C-type yttria, O vacancy, charge -1, spin 1/2, about C1 symmetry, nucleus: Y with 5 O at 2.28 to 2.30 Å, 4.0 Å from the atom with the most spin by hybrid DFT (HSE06) (remark: hardly checked against measurements for such a metal; the orbital term is left out, and may be large; the isotropic part lacks core polarization) → principal ⁸⁹Y hyperfine value (smallest in size) -46.5 MHz, principal ⁸⁹Y hyperfine value (middle in size) -48.8 MHz, principal ⁸⁹Y hyperfine value (largest in size) -55.2 MHz